At the r²SCAN level, an O atom (bonded to 1 In, 1 Ga and 1 Zn; 3.37 Å from the defect) at an O vacancy (charge +2; the missing O was bonded to 1 In, 1 Ga and 1 Zn; nearest metals Ga at 2.1 Å, In at 2.4 Å, Zn at 2.4 Å, Zn at 2.8 Å and In at 3.2 Å) in amorphous InGaZnO4 of low density (5.24 g/cm³) (remark: not checked against measurements; a learned potential made the glass; without the cell's charged background, about 0.2 eV higher per unit of positive charge; with the core hole its sign may differ) shows an initial-state O 1s binding-energy shift (relative to its element's mean in the defect-free film) of 0.18 eV and an initial-state O 1s binding-energy shift (relative to the same atom without the defect) of 0.51 eV.